The reaction O-H* + WF6 → O-WF5* + HF (first ligand exchange) on monoclinic HfO2(-111) ALD starting surface with 2.3 terminal hydroxyls and 2.3 bridging hydroxyls (OH) per nm² (surface cell area 1.31 nm²) was studied in transition-state theory on r2SCAN+rVV10 (remark: this method missed its lab check on barriers; other bonds change too), where its log k (base 10, s⁻¹) referenced to the adsorbed state, T = 100 °C equals 0.0, its log k (base 10, s⁻¹) referenced to the adsorbed state, T = 200 °C equals 2.9, its log k (base 10, s⁻¹) referenced to the adsorbed state, T = 300 °C equals 4.7 and its log k (base 10, s⁻¹) referenced to the adsorbed state, T = 400 °C equals 6.0. A Re atom occupying a W lattice site (Re_W) in 2H-WSe2 (net magnetization 0 μB (q = +1), 1 μB (q = 0)) was studied in DD-r2SCAN (remark: from an extrapolated curve; such barriers missed their lab check, and real ones can be far lower), where its classical activation energy for electron capture at charge +1, from the CC diagram equals 0.08 eV, its Marcus barrier for electron capture in charge state +1 equals 0.03 eV and its nonradiative hole capture barrier in the Marcus approximation, charge state 0 before capture equals 0.84 eV. Within r2SCAN on r2SCAN+rVV10 geometries, a C atom (in a molecule with no bond to the surface; bonded to 3 H and N; one of 4 alike) of intact adsorbed Hf(NEtMe)4 on α-cristobalite SiO2(101) with 2.4 OSiMe3 and 2.4 OH per nm² (coverage 0.61 per nm²) (remark: one of several forms of this termination) is found to have a net Bader charge of the carbon atom in the ground state of 0.43 e, a Bader charge of C with the core hole (hole charge included) of -0.74 e, an adsorbate Bader electron gain in the core-hole state (overstates charge transfer) of 0.05 and an initial-state ΔBE(C 1s) range across like atoms (max − min) of 0.54 eV. Within DFT-r2SCAN, an O atom (bonded to 1 In and 2 Ga; 2.65 Å from the defect) (the higher in coupling of 2 such) at interstitial H (charge -1; as H on metal; nearest metals Ga at 1.6 Å, In at 2.0 Å, In at 3.3 Å, Ga at 3.4 Å and Ga at 3.5 Å) in amorphous In-Ga mixed oxide with a molar In-to-Ga ratio of 1:5 (remark: such values missed their lab check; a learned potential made the glass; usually not the lowest form at this charge) is found to have a ¹⁷O QCC (C_Q) of -3.46 MHz and a quadrupolar asymmetry of 0.49. Within r2SCAN+rVV10, an MFM capacitor at 0 V (ferroelectric: Pca21 Hf0.5Zr0.5O2 (111), both electrodes: Ir (111)) (6 cation planes thick, ordered alloy, fcc Ir strained to fit the film, abrupt single-domain model, polarization counted from cubic fluorite, polarized from bottom to top, with one O vacancy in the outermost layer at the top interface, one per 45 Å², neutral cell, planes counted from the interface that the polarization points away from) (remark: not checked against measurements) is found to have a shift of the local bands in cation layer 1 caused by the defect, measured from the Fermi energy of -0.01 eV, a shift of the local bands in cation layer 2 caused by the defect, measured from the Fermi energy of -0.02 eV, a shift of the local bands in cation layer 3 caused by the defect, measured from the Fermi energy of -0.02 eV, a shift of the local bands in cation layer 4 caused by the defect, measured from the Fermi energy of -0.02 eV, a shift of the local bands in cation layer 5 caused by the defect, measured from the Fermi energy of -0.06 eV and a shift of the local bands in cation layer 6 caused by the defect, measured from the Fermi energy of 0.09 eV. the reaction IrF* → Ir* + F* on Ir(100) was studied in harmonic transition-state theory on RPBE//rev-vdW-DF2, where its log10 of the rate constant of the forward reaction in s⁻¹ at 200 °C equals -3.8, its log10 of the rate constant of the forward reaction in s⁻¹ at 300 °C equals -1.0, its log10 of the rate constant of the forward reaction in s⁻¹ at 400 °C equals 1.1 and its log10 of the backward rate constant in site⁻¹ s⁻¹ at 300 °C and unit coverages equals 9.9. The Y–vacancy complex (Y_Al–Va_N) in AlN (charge 0, spin 1/2, about Cs symmetry, nucleus: N with 4 Al at 1.87 to 1.89 Å, 4.18 Å from the atom with the most spin, mean of 2 alike) was studied in r2SCAN on HSE06 geometries (remark: in a test radical the isotropic part was over 25% off the all-electron value), where its ¹⁴N Fermi contact hyperfine constant equals 8.87 MHz and its dipolar hyperfine coupling T of ¹⁴N (A∥ = A_iso + 2T) equals 1.11 MHz. Within one-shot HSE06 on r2SCAN+rVV10 orbitals and geometries, a free-standing Hf0.5Zr0.5O2 slab (parent phase: tetragonal P42/nmc, orientation: (112), cation layers: 8) (indexing cell: 3.6 × 3.6 × 5.2 Å, cation order: alternating Hf/Zr planes, HCl coverage: 1 per 37 Å² cell on each face) (remark: not checked against measurements; it may have no barrier to the lower form; sensitive to the arrangement of H; only metastable; the k-mesh can miss a band edge) is found to have an electron affinity χ referenced to the bulk CBM on the side with the higher vacuum level of 3.63 eV and an electron affinity from the bulk CBM at the surface with the lower vacuum level of 3.49 eV.